Calculated properties

compound  symmetry  theory  remark  result
SrMn5Cl12  C2/m  r2SCAN+U+rVV10  -  nearest neighbours (Mn–Cl) 2.54 Å; nearest neighbours (Sr–Cl) 2.84 Å
MgZn2Br6·6H2O  Immm  r2SCAN+rVV10 shifted to the HSE06 gap  -  onset of direct absorption at 1 per μm 5.14 eV; computed onset above band gap 0.05 eV; onset of direct absorption at 10 per μm 5.78 eV; direct absorption at 589 nm 0.00 per μm; efficiency of an ideal solar cell 0.5 μm thick by direct absorption 0.0 %
Hf2NbGe6  C222  r²SCAN  -  formation energy -0.40 eV per atom
CoRhPt2  P4mm  r²SCAN  -  mean interband ε2 from 800 to 2500 nm 63
ordered Ta1.5Nb0.5Co  Fmm2  r²SCAN  -  shear modulus 78.0 GPa; Young's modulus 210 GPa; Poisson ratio 0.35; density 13.6 g/cm³; hydrostatic bulk modulus 230 GPa; universal anisotropy index 0.47
Sr2Au3Zn5  Ibam  r²SCAN  -  nearest neighbours (Zn–Zn) 2.58 Å; nearest neighbours (Au–Zn) 2.59 Å; nearest neighbours (Sr–Au) 3.27 Å
β-PaH3  Pm-3n  r²SCAN  -  reflectance (450 nm) 26 %; reflectance (550 nm) 31 %; reflectance (633 nm) 34 %; reflectance (650 nm) 35 %
Ca3Ir2Ge4  C2/m  r²SCAN  -  elastic constant (C11) 106 GPa; elastic constant (C12) 60.6 GPa; elastic constant (C13) 40.4 GPa; elastic constant (C22) 157 GPa; elastic constant (C23) 36.6 GPa; elastic constant (C33) 166 GPa
C33H24N4  P1  r2SCAN+rVV10 shifted to the HSE06 gap  -  refractive index at long wavelengths 2.01; electronic permittivity 4.04; refractive index at 589 nm 2.19; birefringence at long wavelengths 0.262; birefringence at 589 nm 0.434; Abbe number 5.6
Hg2GePo4  I-4  r2SCAN+rVV10  -  permittivity at 633 nm (ε1) 11; permittivity at 633 nm (ε2) 17
Mg2CdTeSe2  Cmc21  r2SCAN + spin-orbit coupling  -  valence spin splitting 0.00 meV; valence spin splitting coefficient α 0.06 eV Å; conduction spin splitting 0.00 meV; conduction spin splitting coefficient α 0.06 eV Å
K2Fe2O(BO3)2  P321  r2SCAN+U  -  computed least direct gap 3.34 eV
LaPdPt2  R-3m  r²SCAN  -  resistivity times mean free path along worst axis 28.7 ×10⁻¹⁶ Ω m²
Sc3O2Se2  C2/m  r²SCAN  -  wavelength (dip in reflectance) 610 nm; reflectance (dip in reflectance) 11 %
Y3CoAg  P-1  r²SCAN  metallic, and in good metals electrons carry most of the heat  bulk over shear modulus 3.38; longitudinal sound speed 3.62 km/s; transverse sound speed 1.67 km/s; mean sound speed 1.88 km/s; Debye temperature 192 K; minimum lattice thermal conductivity 0.45 W/(m K)
La2Ag2O2TeSe  P4mm  r²SCAN  -  field gradient Vzz (Te) 20.6 ×10²¹ V/m²; field gradient's asymmetry (Te) 0.00; field gradient Vzz (Se) 6.80 ×10²¹ V/m²; field gradient's asymmetry (Se) 0.00